Computed values

formula & case & method & remark & defect level (0/-2) above EV of germanium [eV] \\
\hline
an O vacancy near the interface of GeO2 on Ge(110) & 0.3 Å into the amorphous GeO2 from interface 1, at a site bonded to 2 Ge & TASK & one site in one model; one charge is only metastable; a charge may be bound only by the small cell; the same calculation in HSE06 missed its lab check & 0.96 \\